Calculations on rhombohedral Cu4ZrSe4 (space group R3m) with HSE06 yield a magnetic moment of 0.00 μB per atom.